bare ZrN(100), ordered monolayer of the carboxylic acid C7H6O2 (R-COOH → RCOO* + ½ H2, R = phenyl), 3.18 molecules per nm², 1 per cell / BEEF-vdW on rev-vdW-DF2 geometries (remark: not checked against measurements) / reaction energy per molecule (from the uncoated surface and the gas, negative if favourable): -3.01 eV / work function of the uncoated surface: 2.71 eV
AlN(0001) with 0.75 F per top-layer Al atom, surface F atom (bonded to Al; 0.1 Å below the adsorbate-free surface's top heavy atom; F-Al 1.68 Å) beside intact adsorbed HCl, surface coverage 1.00 nm⁻² / HSE06 ΔSCF on r2SCAN+rVV10 geometries (remark: its lab check passed, but had no case like this; the slab has an unscreened polarization field; the slab's own field lowers the top's lines by roughly 0.55 eV against the substrate's; at best metastable, as a reacted form is lower; a bond of the surface opens) / core-level F 1s binding energy (from the vacuum level of the adsorbate-free surface, calibrated to one measured line): 690.80 eV
amorphous Ga-Zn oxide (Ga:Zn = 2:1), Ga atom (bonded to 4 O at 1.81 to 1.88 Å), defect-free, quenched sample 7 / HSE06 on r2SCAN geometries (remark: such values missed their lab check; a learned potential made the glass) / quadrupole coupling C_Q of ⁷¹Ga: 8.3 MHz
CH3CH2OH* on CO-precovered Mo(110), 10.7 CO nm⁻², surface cell area 1.12 nm² / RPBE//rev-vdW-DF2 (remark: the same calculation in rev-vdW-DF2 missed its lab check on clean surfaces) / adsorption energy (negative if bound): 1.05 eV / change in adsorption energy from the clean surface (positive if weaker): 1.19 eV